Computed values

1. Hf2GaN [#166]: PET-OMat-S (machine-learned potential) mean atomic volume 15.6 Å³/atom